Calculated properties

wurtzite GaN (space group P63mc), As on N's site next to Mn on Ga's site, charge 0, spin 2, about C3v symmetry, nucleus: Ga with 4 N at 1.94 to 2.01 Å, 4.55 Å from the atom with the most spin | PBEsol on HSE06 geometries (remark: the isotropic part lacks core polarization) | ⁶⁹Ga isotropic hyperfine coupling 3.67 MHz | b(⁶⁹Ga) (axial hf term, A∥ = a + 2b) 0.22 MHz